Simulation summary

r²SCAN+SOC gives cubic SnPo in F-43m a DOS near E$_{F}$ (about ±0.2 eV) of 0.346 states/eV per atom and an average v$_{F}$ of 5.134 10⁵ m/s.

WC gives cubic Ir$_{3}$Fe in Pm-3m a DOS near E$_{F}$ (about ±0.2 eV) of 1.249 states/eV per atom, an average v$_{F}$ of 3.217 10⁵ m/s, a spin polarization near the Fermi level of 29.88 % and a maximum atom-resolved spin moment of 2.775 μ_B.

DFT-HSE06 gives orthorhombic Ga$_{2}$Pt$_{3}$Mg$_{3}$ in Immm a DOS near E$_{F}$ (about ±0.2 eV) of 0.233 states/eV per atom.

DFT (LDA) gives cubic MnAl (manganese aluminum) in Pm-3m (+0.75% uniaxial deformation along [111]) a DOS near E$_{F}$ (about ±0.2 eV) of 1.115 states/eV per atom, an average v$_{F}$ of 2.657 10⁵ m/s, a spin polarization near the Fermi level of -82.23 %, a maximum atom-resolved spin moment of 1.727 μ_B, a total energy per atom referenced to zero strain of 0.585 meV atom⁻¹ and a tension-positive uniaxial stress of 2.138 GPa. Experiment gives unstrained MnAl (τ, P4/mmm) an ordered moment of 1.94 μB (for Mn).